With r²SCAN, we obtain for Ca2SiS4 in Fd-3m an enthalpy of formation of -1.58 eV/atom.